Simulation summary

Formula, System, Method, Remark, Result
germanium vacancy near the interface of SiO2 with the (001) surface of relaxed Si0.25Ge0.75, "depth in Si0.25Ge0.75 = 4.7 Å relative to interface 2, first-shell neighbours 3×Ge, 1×Si", HISS, one site in one model; includes a wider rearrangement of the stack; not converged with the cell's size; a broken-symmetry spin state; the same calculation in HSE06 missed its lab check, U_eff (q = -1) 0.45 eV; U_eff (q = -2) 0.39 eV; U_eff (q = -3) 0.34 eV
interstitial O in a non-crystalline In-Ga-Zn mixed oxide (In:Ga:Zn = 2:1:1 by moles of metal), "at a site where it rests at charge 0 as a peroxide ion, with O bonded to In at 2.18 Å, Ga at 2.19 Å, In at 2.24 Å, and O bonded to In at 2.11 Å", HSE06, "a learned potential made the glass; not checked against measurements, and a related check on crystals missed; a single hole may be bound too weakly; one site in one model; a lower form of another sort isn't counted", correlation energy U including structural relaxation -1.39 eV
missing C atom near the SiO2/4H-SiC(1-100) interface, "in 4H-SiC, 5.6 Å from interface 2, site coordinated by 4 Si", HSE06, one site in one model; this method missed its lab check, U_eff (q = +1) 0.13 eV; U_eff (q = 0) 0.96 eV; U_eff (q = -1) 0.12 eV
interstitial H near the interface of SiO2 on Si0.75Ge0.25(110) strained to Si, "0.3-Å depth in Si0.75Ge0.25 relative to interface 1, 2 Si first neighbours at q = +1 versus 1 at q = -1", HSE06, one site in one model; its rebonding leaves an atom further out short of a bond; this method missed its lab check, U_eff (q = 0) -0.60 eV
interstitial O near the interface of amorphous SiO2 on amorphous InGaZnO4, "4.7 Å into the amorphous InGaZnO4 from interface 1, bonded to 1 Ga + 1 In + 1 O at charge +2, bonded to 2 Ga + 2 In at charge -2", TASK, one site in one model; includes a wider rearrangement of the stack; the defect moves or rebonds away from this site; not converged with the cell's size; its depth differs with its charge; the same calculation in HSE06 missed its lab check, U_eff (q = 0) 1.43 eV
O interstitial near the a-Al2O3/β-Ga2O3(-201) interface, "4.2 Å into the β-Ga2O3 from interface 1, bonded to 2 O at charge +2, bonded to 3 Ga at charge -2", TASK, one site in one model; its depth differs with its charge; the same calculation in HSE06 missed its lab check, U_eff (q = +1) 1.21 eV; U_eff (q = 0) 1.70 eV
a Si vacancy near the interface of HfSiO4 on Si(001), "1.8 Å into the Si from interface 1, the upper (001) face of Si against HfSiO4, at a site bonded to 4 Si", r2SCAN, one site in one model; a nearby site is lower; a lower state of another sort isn't counted; the defect moves or rebonds away from this site; includes a wider rearrangement of the stack; its rebonding leaves an atom further out short of a bond; not converged with the cell's size; the same calculation in HSE06 missed its lab check, U_eff (q = 0) 0.03 eV; U_eff (q = -1) 0.15 eV
an O vacancy near the interface of amorphous HfO2 on amorphous Al2O3, "0.9 Å into the amorphous Al2O3 from interface 1, at a site bonded to 2 Al + 1 Hf", HSE06, one site in one model; a lower structure may be missing; this method missed its lab check, U_eff (q = +1) -0.60 eV
an N vacancy near the interface of Si2N2O on Si(001), "4.3 Å into the amorphous Si2N2O from interface 1, at a site bonded to 3 Si", r2SCAN, one site in one model; the same calculation in HSE06 missed its lab check, U_eff (q = 0) 0.83 eV
O_i near the Al2SiO5/GaN(0001) interface, "3.1 Å into the amorphous Al2SiO5 from interface 2, the N face, (000-1), of GaN against Al2SiO5, bonded to 1 Al + 1 O at charge +1, bonded to 1 Al + 1 Si at charge -2", r2SCAN, one site in one model; the defect moves or rebonds away from this site; the same calculation in HSE06 missed its lab check, U_eff (q = 0) 1.73 eV
Mo-on-Al substitution near the interface between an amorphous Al2O3 overlayer and a MoS2 monolayer, "site in the amorphous Al2O3 film, 2.9 Å off interface 1, CN = 4 (O)", HSE06+D3(BJ), one site in one model; not converged with the cell's size; this method missed its lab check, U_eff (q = +2) 1.59 eV
O interstitial near the amorphous HfO2/amorphous InGaZnO4 interface, "depth 5.9 Å in a-InGaZnO4 from interface 2, coordination: 1 In + 1 O + 1 Zn (q = 0), 1 Ga + 1 In + 1 Zn (q = -2)", r2SCAN, one site in one model; its depth differs with its charge; the same calculation in HSE06 missed its lab check, U_eff (q = -1) -0.48 eV
O interstitial near the amorphous Al2O3/amorphous InGaZnO4 interface, "1.5 Å into the amorphous InGaZnO4 from interface 2, bonded to 1 In + 2 O at charge +2, bonded to 1 Al + 1 Ga + 1 In + 1 Zn at charge -2", HSE06, one site in one model; includes a wider rearrangement of the stack; not converged with the cell's size; its depth differs with its charge; this method missed its lab check, U_eff (q = -1) -0.90 eV
O vacancy near the a-SiO2/monolayer-MoS2 interface, "site in the amorphous SiO2 film, 7.3 Å off interface 2, CN = 2 (Si)", HSE06+D3(BJ), one site in one model; not converged with the cell's size; this method missed its lab check, U_eff (q = +1) -2.40 eV
interstitial H near the interface of orthorhombic HfO2(100) on amorphous SiO2, "1.0 Å into the amorphous SiO2 from interface 2, bonded to 1 O at charge +1, bonded to 1 Hf + 1 Si at charge -1", HSE06, "one site in one model; the H stays a proton, with its electrons on the stack's own atoms; this method missed its lab check", U_eff (q = 0) -1.92 eV
Ga-site Cu near the a-Al2O3/a-InGa3Zn2O8 interface, "site in the amorphous InGa3Zn2O8 film, 0.4 Å off interface 1, CN = 4 (O)", HSE06, one site in one model; includes a wider rearrangement of the stack; involves a charge at which the stack's own anions bond to each other; not converged with the cell's size; an unsure charge correction; a broken-symmetry spin state; its depth differs with its charge, U_eff (q = +3) -1.85 eV
O-site N near the a-HfO2/a-InGa3Zn2O8 interface, "1.5 Å from interface 1 in a-InGa3Zn2O8, coordinated by 2 Ga and 1 Hf", r2SCAN, one site in one model; includes a wider rearrangement of the stack; not converged with the cell's size; an unsure charge correction; the same calculation in HSE06 missed its lab check, U_eff (q = +1) 0.99 eV
a Ga vacancy near the interface of pseudomorphic Al0.25Ga0.75N on GaN(0001), "1.0 Å into the GaN from interface 1, the Ga face, (0001), of GaN against Al0.25Ga0.75N, at a site bonded to 4 N", TASK, one site in one model; a broken-symmetry spin state; the same calculation in HSE06 missed its lab check, U_eff (q = 0) 0.84 eV
N-for-O substitution in amorphous In-Zn oxide with 1 In to every 2 Zn, "O site, original bond lengths Zn–O 1.94 Å, In–O 2.17 Å, In–O 2.17 Å, Zn–O 2.32 Å", DD-PBE0, "a learned potential made the glass; not checked against measurements, and a related check on crystals missed; a single hole may be bound too weakly; one site in one model; includes a lasting rearrangement of the glass", correlation energy U including structural relaxation 0.67 eV
interstitial F near the interface of amorphous Al2O3 on amorphous InGaZn4O7, "3.7 Å into the amorphous Al2O3 from interface 1, bonded to 1 Al at charge +1, bonded to 2 Al at charge -1", HSE06, one site in one model; includes a wider rearrangement of the stack; involves a charge at which the stack's own anions bond to each other; the defect moves or rebonds away from this site; its depth differs with its charge; this method missed its lab check, U_eff (q = 0) -0.66 eV
V_O defect in the interface region of a-ZrO2 on a-SiO2, "1.4 Å from interface 2 in a-SiO2, coordinated by 2 Si and 1 Zr", HSE06, one site in one model; not converged with the cell's size; this method missed its lab check, U_eff (q = 0) 2.09 eV
N-for-O substitution in amorphous Ga-Zn oxide with 5 Ga to every 1 Zn, "mean across 4 sites, local environment of the replaced O: 2 × Ga + 1 × Zn", HSE06, "a learned potential made the glass; not checked against measurements, and a related check on crystals missed; a single hole may be bound too weakly", correlation energy U including structural relaxation 0.09 eV
oxygen vacancy (V_O) in the vicinity of the HfO2/Ge(001) interface, "0.4 Å into the amorphous HfO2 from interface 1, the upper (001) face of Ge against HfO2, at a site bonded to 2 Ge + 1 Hf", HSE06, one site in one model; includes a wider rearrangement of the stack; this method missed its lab check, U_eff (q = -1) -0.46 eV
Al vacancy near the heterointerface of Al0.5Ga0.5N grown pseudomorphically on GaN(0001), "1.0 Å into Al0.5Ga0.5N from interface 2, N-face GaN (000-1) / Al0.5Ga0.5N, 4-fold N coordination", TASK, one site in one model; a broken-symmetry spin state; the same calculation in HSE06 missed its lab check, U_eff (q = 0) 0.82 eV
an Al vacancy near the interface of SiO2 on the polar faces of Al0.25Ga0.75N, "3.9 Å into the Al0.25Ga0.75N from interface 2, the N face, (000-1), of Al0.25Ga0.75N against SiO2, at a site bonded to 4 N", HISS, one site in one model; a broken-symmetry spin state; the same calculation in HSE06 missed its lab check, U_eff (q = 0) 0.87 eV
N substituting for O near the SiO2/GaN interfaces on both polar faces, "Ga-face (0001) GaN/a-SiO2 interface 1, site 1.3 Å into the SiO2, bonded to 1 Ga + 1 Si", HISS, one site in one model; includes a wider rearrangement of the stack; the same calculation in HSE06 missed its lab check, U_eff (q = +1) 0.58 eV
W on Si's site near the interface of SiO2 on Si(001) (model 3), "site in the amorphous SiO2 film, 1.4 Å off interface 2, CN = 4 (O)", HSE06, one site in one model; includes a wider rearrangement of the stack; this method missed its lab check, U_eff (q = 0) 1.61 eV
Hf-site Zn near the a-HfO2/a-In3GaZn2O8 interface, "site in the amorphous HfO2 film, 0.9 Å off interface 2, CN = 8 (O)", r2SCAN, one site in one model; includes a wider rearrangement of the stack; involves a charge at which the stack's own anions bond to each other; the same calculation in HSE06 missed its lab check, U_eff (q = 0) 0.70 eV; U_eff (q = -1) -0.23 eV
O vacancy near the amorphous-Al2O3/bixbyite-In2O3(001) interface, "site 4.8 Å deep in the bixbyite In2O3 layer from interface 2, bound to 4 In atoms", HISS, one site in one model; not converged with the cell's size; the same calculation in HSE06 missed its lab check, U_eff (q = +1) 0.04 eV
oxygen interstitial (O_i) in amorphous Ga-Zn oxide with Ga:Zn = 1:2, "at a site where it rests at charge 0 as a peroxide ion, with O bonded to Ga at 1.97 Å, Zn at 2.29 Å, and O bonded to Zn at 2.05 Å, Ga at 2.11 Å, Zn at 2.21 Å", HSE06, "a learned potential made the glass; not checked against measurements, and a related check on crystals missed; a single hole may be bound too weakly; one site in one model", correlation energy U including structural relaxation -1.19 eV
an O vacancy near the interface of amorphous ZrO2 on amorphous Al2O3, "1.9 Å into the amorphous Al2O3 from interface 1, at a site bonded to 3 Al", r2SCAN, one site in one model; includes a wider rearrangement of the stack; not converged with the cell's size; a lower structure may be missing; the same calculation in HSE06 missed its lab check, U_eff (q = +1) -2.56 eV
interstitial O in a non-crystalline In-Ga-Zn mixed oxide (In:Ga:Zn = 2:3:1 by moles of metal), "site that relaxes to a peroxide ion in charge state 0, with one O bonded to Ga at 1.90 Å and In at 2.16 Å and the second O to Ga at 1.94 Å and Zn at 2.18 Å", HSE06 (relaxed in HSE06), "a learned potential made the glass; not checked against measurements, and a related check on crystals missed; one site in one model; includes a lasting rearrangement of the glass", correlation energy U including structural relaxation -0.66 eV